DFT results

CuIn5 (space group P4/mmm, No. 123) (-4.5% biaxial strain parallel to (100)) was studied in LDA, where its density of states N(E) averaged over approximately EF ± 0.2 eV equals 0.393 states/eV per atom and its average of the two in-plane principal stresses (tension taken as positive) equals -2.637 GPa.